Computed values

With a mean-field microkinetic model on rev-vdW-DF2 (worse than guessing on published processes), we obtain for thermal ALD of CoSi on Co/Si-terminated CoSi(100) using CoCl₂, SiH₄ and H₂ in sequence (doses: 10 Pa for 2 s then 100 Pa for 10 s then 100 Pa for 10 s, with 5 s purges) (remark: this model missed its lab check; growth from the precursor alone may be false; some by-products' volatility is assumed; self-limited growth, off the film's composition; growth may be false, as a reactant would probably just condense) a net growth per cycle of cobalt at a deposition temperature of 200 °C of 9.9 atoms/nm² and a net growth per cycle of silicon at a deposition temperature of 200 °C of 20 atoms/nm².